Calculations on InSe$_2$V [Cm] with r2SCAN+rVV10 yield an in-plane electron effective mass of 1.3 mₑ, a conduction-band density-of-states effective mass of 1.4 mₑ, an effective conduction band density of states (300 K) of 4.1e+19 cm⁻³, a separation between the lowest conduction band and the next one of the same spin of 0.21 eV, a separation between E$_c$↑ and E$_c$↓ of 0.31 eV and a hole mass of 0.99 mₑ.

With r2SCAN+rVV10, we obtain for HO$_3$V [P2$_1$/m] an in-plane electron effective mass of 2.1 mₑ, a conduction-band density-of-states effective mass of 5.1 mₑ, an effective conduction band density of states (300 K) of 2.8e+20 cm⁻³, an energy separation to the next conduction band of 0.33 eV, a hole mass of 8.8 mₑ and a hole effective mass parallel to the layers of 6.3 mₑ.

Calculations on As$_2$O$_3$ [P2$_1$] with r2SCAN+rVV10 yield an in-plane electron effective mass of 1.5 mₑ, a conduction-band density-of-states effective mass of 3.0 mₑ, an effective conduction band density of states (300 K) of 1.3e+20 cm⁻³, an energy separation to the next conduction band of 0.15 eV, a hole mass of 1.8 mₑ and a hole effective mass parallel to the layers of 1.4 mₑ.

With r2SCAN+rVV10, we obtain for C6H6BrCuNO4 [P21/c] an in-plane electron effective mass of 32 mₑ, a conduction-band density-of-states effective mass of 9.2 mₑ, an effective conduction band density of states (300 K) of 7e+20 cm⁻³, a separation between the lowest conduction band and the next one of the same spin of 0.00 eV, a separation between E$_c$↑ and E$_c$↓ of 1.02 eV and a hole mass of 13 mₑ.

With r2SCAN+rVV10, we obtain for Li2Cu2Br5 [P-1] an in-plane electron effective mass of 7.6 mₑ, a conduction-band density-of-states effective mass of 5.2 mₑ, an effective conduction band density of states (300 K) of 3e+20 cm⁻³, a separation between the lowest conduction band and the next one of the same spin of 3.50 eV, a hole mass of 3.2 mₑ and a hole effective mass parallel to the layers of 2.9 mₑ.

With r2SCAN+rVV10, we obtain for Br$_6$CaU [C2/c] an in-plane electron effective mass of 20 mₑ, a conduction-band density-of-states effective mass of 14 mₑ, an effective conduction band density of states (300 K) of 1.4e+21 cm⁻³, a separation between the lowest conduction band and the next one of the same spin of 0.00 eV, a separation between E$_c$↑ and E$_c$↓ of 0.86 eV and a hole mass of 20 mₑ.

Calculations on Br$_8$Fe$_2$RbSn [P1] with r2SCAN+U+rVV10 yield an in-plane electron effective mass of 15 mₑ, a conduction-band density-of-states effective mass of 13 mₑ, an effective conduction band density of states (300 K) of 1.1e+21 cm⁻³, a separation between the lowest conduction band and the next one of the same spin of 0.01 eV, a hole mass of 6.4 mₑ and a hole effective mass parallel to the layers of 4.4 mₑ.

Calculations on Mn$_3$O$_8$Pb$_2$ [C2/m] with r2SCAN+U+rVV10 yield an in-plane electron effective mass of 1.2 mₑ, a conduction-band density-of-states effective mass of 2.6 mₑ, an effective conduction band density of states (300 K) of 1.1e+20 cm⁻³, a separation between the lowest conduction band and the next one of the same spin of 0.18 eV, a separation between E$_c$↑ and E$_c$↓ of 0.73 eV and a hole mass of 2.0 mₑ.